Formula  System  Method  Transition-state interatomic distance of the Ge–Ge bond made in the reaction [Å]  R(H-Ge) in the transition-state geometry, new bond [Å]  Transition-state interatomic distance of the Ge–H bond broken in the reaction [Å]  Lower bound on ν_imag at the transition state [cm⁻¹]
clean Ge(111)-2x2, adatom model  reaction GeH3SiH3(g) → GeH2SiH3* + H* (dissociative adsorption; GeH2SiH3 goes to the Ge rest atom and H to the Ge adatom) at an adatom and the nearest rest atom (bare Ge and bare Ge), cell cross-section 1.66 nm² parallel to the surface  r2SCAN+rVV10  2.78  1.93  1.78  144